DFT results

HSE06 hybrid DFT gives the lithium tin fluoride LiSn2F5 (Cc, no. 9) a theoretical E_g of 4.19 eV.
HSE06 hybrid DFT predicts that Ni3Pd intermetallic (I4/mmm, no. 139) has a theoretical E_g of 0.00 eV.
r2SCAN meta-GGA predicts that V3W2Mo intermetallic (Cmmm, no. 65) has a theoretical E_g of 0.00 eV.
GW (G0W0@r2SCAN) gives SnGe4O9 (C2) a theoretical E_g of 5.72 eV.